We ran DFT-r2SCAN on α-Ga$_{2}$O$_{3}$ (R-3c) doped with Cl on 2.08% of the O sites (1.3×10²¹ cm⁻³) (periodically doped with neutral impurities, r2SCAN cell parameters from before doping) (remark: the same calculation in HSE06 missed its lab check) and found that its SOC-induced change in the optical effective mass (undoped host, rigid-band approximation, same electron concentration) is 0.0 %.

We ran DFT-r2SCAN on rutile GeO2 (P42/mnm) with Sb on 4.17% of the Ge sites (1.5×10²¹ cm⁻³) (periodic array of neutral dopants, at the undoped r2SCAN lattice) (remark: the same calculation in HSE06 missed its lab check) and found that its SOC-induced change in the optical effective mass (undoped host, rigid-band approximation, same electron concentration) is 0.0 %.

When As-site-doped BAs (F-43m) with 5.7×10²⁰ Se atoms per cm³ (1.56% of that sublattice) (periodically doped with neutral impurities, r2SCAN cell parameters from before doping) is calculated with DFT-r2SCAN (remark: the same calculation in HSE06 missed its lab check), the SOC-induced change in the optical effective mass (undoped host, rigid-band approximation, same electron concentration) is 0.0 %.

We ran DFT-r2SCAN on wurtzite CdSe (P63mc) with Ga on 2.78% of the Cd sites (4.9×10²⁰ cm⁻³) (periodic array of neutral dopants, at the undoped r2SCAN+rVV10 lattice) (remark: the same calculation in HSE06 missed its lab check) and found that its SOC-induced change in the optical effective mass (undoped host, rigid-band approximation, same electron concentration) is 0.0 %.

When MgZnO$_{2}$ (Pmc2₁) containing 6.6×10²⁰ cm⁻³ In dopants on Mg sites (In occupancy of 3.12% of the Mg sites) (ordered alloy host at its undoped r2SCAN lattice constants, with a periodic neutral impurity array) is calculated with DFT-r2SCAN (remark: the same calculation in HSE06 missed its lab check), the SOC-induced change in the optical effective mass (undoped host, rigid-band approximation, same electron concentration) is 0.0 %.

When rutile GeO$_{2}$ (P42/mnm) with Cl/(Cl+O) = 2.08% (1.5×10²¹ cm⁻³) (periodically doped with neutral impurities, r2SCAN cell parameters from before doping) is calculated with DFT-r2SCAN (remark: the same calculation in HSE06 missed its lab check), the SOC-induced change in the optical effective mass (undoped host, rigid-band approximation, same electron concentration) is 0.0 %.

We ran DFT-r2SCAN on cubic SrTiO3 (Pm-3m) with Ce on 6.25% of the Sr sites (1.0×10²¹ cm⁻³) (periodic array of neutral dopants, at the undoped r2SCAN lattice) (remark: the same calculation in HSE06 missed its lab check; forms that distort the whole host were lower) and found that its SOC-induced change in the optical effective mass (undoped host, rigid-band approximation, same electron concentration) is 1 %.

We ran DFT-r2SCAN on α-Ga$_{2}$O$_{3}$ (R-3c) doped with Ge on 6.25% of the Ga sites (2.6×10²¹ cm⁻³) (periodically doped with neutral impurities, r2SCAN cell parameters from before doping) (remark: the same calculation in HSE06 missed its lab check) and found that its SOC-induced change in the optical effective mass (undoped host, rigid-band approximation, same electron concentration) is 0.0 %.

We ran DFT-r2SCAN on Zn$_{2}$SnO$_{4}$ (P$_{4122}$) with 6.25% of the Zn sites occupied by Ti (1.5×10²¹ cm⁻³) (ordered neutral dopant array, site with 6 oxygen neighbours, undoped r2SCAN cell, site symmetry 2) (remark: the same calculation in HSE06 missed its lab check) and found that its SOC-induced change in the optical effective mass (undoped host, rigid-band approximation, same electron concentration) is 0.0 %.

When Sb-site-doped InSb (F-43m) with 9.0×10²⁰ Si atoms per cm³ (6.25% of that sublattice) (periodically repeated neutral impurities, r2SCAN+rVV10 lattice of the pure host) is calculated with DFT-r2SCAN (remark: the same calculation in HSE06 missed its lab check), the Δm*$_{opt}$/m*$_{opt}$ due to SOC (undoped host, rigid bands, same p) is 28 %.

We ran DFT-r2SCAN on heavily doped β-Ga$_{2}$O$_{3}$ (C2/m) in which Ta occupies 2.5% of the Ga positions (N_Ta = 9.5×10²⁰ cm⁻³) (ordered neutral dopant array, site with 6 oxygen neighbours, undoped r2SCAN cell, site symmetry m) (remark: the same calculation in HSE06 missed its lab check) and found that its SOC-induced change in the optical effective mass (undoped host, rigid-band approximation, same electron concentration) is 0.0 %.